Simulation summary

PCl<sub>3</sub> on Si(100)(2×1) with a single OH and a single H on each dimer, the OH groups aligned on one side of the row, coverage 0.85 per nm², reacted: split into PCl2 (on Si) and Cl (on Si), 1 P-Cl bond opened / ωB97M-V//r²SCAN+rVV10 (remark: not checked against measurements; other products may be lower) / reactive adsorption energy relative to the gas-phase molecule (negative = exothermic): -1.31 eV